Simulation summary

| crystal | space group | functional | magnetization M [μB per atom] |
|---|---|---|---|
| ThAu2Si2 | I4/mmm, No. 139 | DFT-r2SCAN | 0.00 |
| ZrIr3B2 | P6/mmm | DFT-r2SCAN | 0.00 |
| Ni3Al6Si | I4/mmm, No. 139 | DFT-r2SCAN | 0.00 |
| KTh2SbTe3 | Cc | r²SCAN+rVV10 | 0.00 |